First-principles data

Compound  Symmetry  System  Functional  Result
FeCo2Ni  P4/mmm  -0.5% biaxial strain in the (100) plane  PET-OMat-S (machine-learned potential)  energy relative to the unstrained cell 0.274 meV/atom; mean in-plane stress, positive in tension -0.890 GPa
ordered Ge<sub>0.625</sub>Sn<sub>0.375</sub>  #156  -3.6% uniaxial strain along [0001], other dimensions held  PET-OMat-S (machine-learned potential)  energy relative to the unstrained cell 12.49 meV/atom; uniaxial stress, positive in tension -3.962 GPa